Calculated properties

MACE-MPA-0 (machine-learned potential) predicts that Sb substituting for S (next to 1 Li) in Li2ThTl2S4 (space group C2/m) (1 in 16) has an energy of substitution of 2.65 eV.

PET-MAD-S 1.6 (machine-learned potential) gives Ga incorporated on the Ru sublattice in ruthenium diboride (space group Pmmn) (site fraction 1/8) an energy of substitution of 3.45 eV.

r²SCAN+rVV10 predicts that Fe incorporated on the Ge sublattice in LiNbO3-type zinc metagermanate (space group R3c) (site fraction 1/8) has an energy of substitution of 1.79 eV.

rVV10 predicts that Bi substituting for Se (site 3 of 7) in Zr2Pt2SSe7 (space group P3m1) (1 in 21) has an energy of substitution of 2.49 eV.

DFT (PBEsol) predicts that Tl incorporated on the Al sublattice in Ag7 Al1 (space group Fm-3m) (site fraction 1/4) has an energy of substitution of 0.63 eV.

vdW-DF3-opt2 gives Sb substituting for Te in Hg3Se2Te (space group Pmm2) (1 in 4) (remark: doubtful: it includes the strain energy of another functional's geometry) an energy of substitution of 0.77 eV.

DFT (PBEsol) predicts that Ni substituting for Ru (site 1 of 2) in TiTaRu2 (space group Cmmm) (1 in 12) has an energy of substitution of 0.40 eV.

rMS-RPBEl gives Rb incorporated on the Sr sublattice in strontium aluminum niobate (space group Fm-3m) (site fraction 1/8) (remark: doubtful: it includes the strain energy of another functional's geometry) an energy of substitution of 5.08 eV.